DFT results

r2SCAN predicts that MnIrS₃ [R3̄] (for T = 600 K) has a frequency below which heat is carried in 100 nm grains (50%) of 58 cm-1 and a frequency below which heat is carried in 100 nm grains (90%) of 142 cm-1.